PBEsol predicts that TaAl3 (No. 139) (D0₂₂, shear (001)/[010], all other stress components relaxed) (remark: not checked against measurements; in r2SCAN an instability sets in before the peak) has an engineering shear strain γ_m corresponding to the stress maximum of 28 %.
RPBE gives RhSi (No. 198) (B20 structure, (001)[100] shear, other stresses relaxed) (remark: not checked against measurements) an engineering shear strain γ_m corresponding to the stress maximum of 15.8 %.
RPBE gives TaC (No. 225) (pure shear stress on the (111) plane in the [11-2] direction) (remark: not checked against measurements; in r2SCAN an instability sets in before the peak) an engineering shear strain γ_m corresponding to the stress maximum of 45.5 %.
RPBE predicts that Ti2AlN (No. 194) (MAX phase, relaxed shear along [-12-10] on (10-10)) (remark: not checked against measurements) has an engineering shear strain γ_m corresponding to the stress maximum of 24.5 %.
r2SCAN gives Al3Sc (No. 221) (Cu₃Au-type, simple shear on the (001) plane in the [110] direction, other stress components relaxed) (remark: not checked against measurements; in r2SCAN an instability sets in before the peak) an engineering shear strain γ_m corresponding to the stress maximum of 28 %.
PBEsol predicts that Ni2Al3 (No. 164) (Ni2Al3-type (D5₁₃), relaxed shear on (11-20) along [0001]) (remark: not checked against measurements; the indices depend on the axes' setting, which may be turned 180° about c from the usual one) has an engineering shear strain γ_m corresponding to the stress maximum of 19.3 %.
RPBE gives Si2N2O (No. 36) (sinoite, axes with c < b < a, shearing (100) in [001], with the rest of the stress tensor relaxed) (remark: not checked against measurements) an engineering shear strain γ_m corresponding to the stress maximum of 32.4 %.
r2SCAN predicts that GaAs (No. 216) (pure shear stress on the (111) plane in the [1-10] direction) (remark: not checked against measurements) has an engineering shear strain γ_m corresponding to the stress maximum of 31.5 %.
PBEsol predicts that MoSi2 (No. 180) (C40-type structure, fully relaxed shear deformation in the (0001)[-12-10] system) (remark: not checked against measurements; treated as a metal, though r2SCAN gives it a small gap) has an engineering shear strain γ_m corresponding to the stress maximum of 19.2 %.